First-principles data

With r2SCAN0, we obtain for Ga substituting for Sn (site 2 of 2) in MgGeSn2O6 in R3 (1 in 8) a calculated E_LUMO − E_HOMO of 2.356 eV, a total spin moment m_s of the cell of 1 μB and a maximum local spin moment of 0.338 μB.
With PBE0-1/3, we obtain for a neutral O vacancy (2-fold site) in K2BaMo2O8 in R-3m (26-atom simulation cell) a calculated E_LUMO − E_HOMO of 4.354 eV.
With SOGGA11, we obtain for RaFeTeO6 in P312 a calculated E_LUMO − E_HOMO of 0.122 eV.
With HSE06, we obtain for a Lu atom occupying a Sr lattice site in Sr2ScBiO6 in R-3 (on 1 of 8 sublattice sites) a calculated E_LUMO − E_HOMO of 0.000 eV.
Calculations on InGa5As5Sb in Pm with LDA (remark: doubtful: the k-points may have missed a band edge, or a crossing of bands) yield a calculated E_LUMO − E_HOMO of 0.104 eV.
Calculations on Te substituting for I (site 2 of 3) in Zr2I5Cl in Amm2 (5% Te) with r2SCAN+D3(BJ) yield a calculated E_LUMO − E_HOMO of 0.000 eV and a calculated largest eigenvalue gap in the neighborhood of the Fermi level of 0.202 eV.
With HISS, we obtain for an As atom occupying a Te lattice site (site 1 of 2) in Cd3Hg3S4Te2 in P3m1 (on 1 of 6 sublattice sites) a calculated E_LUMO − E_HOMO of 0.000 eV.
Calculations on a neutral Ga vacancy (next to 1 As, 1 P and 2 Sb) in ordered GaP0.25As0.25Sb0.5 in Amm2 (32-atom simulation cell) with HSE06 yield a calculated E_LUMO − E_HOMO of 0.000 eV.
Calculations on a neutral N vacancy (site 4 of 4) in Y3Sc4InN8 in P-4m2 (32-atom simulation cell) with vdW-DF-C09 yield a calculated E_LUMO − E_HOMO of 0.000 eV.
With evGW0@r2SCAN, we obtain for a neutral O vacancy (site 5 of 6) in Hf3ZrO8 in Amm2 (24-atom cell) a calculated E_LUMO − E_HOMO of 2.928 eV.
With GGA-PBEsol, we obtain for a Na atom occupying a Mg lattice site in MgVO2 in I41/amd (on 1 of 8 sublattice sites) a calculated E_LUMO − E_HOMO of 0.000 eV.
With r2SCAN-L, we obtain for In3PAs2 in Pm a calculated E_LUMO − E_HOMO of 0.172 eV.